Q: What does DFT (r2SCAN) give for Fe6Ge6Mn [P6/mmm]?
A: The total magnetic moment per atom is 1.3 μ_B/atom.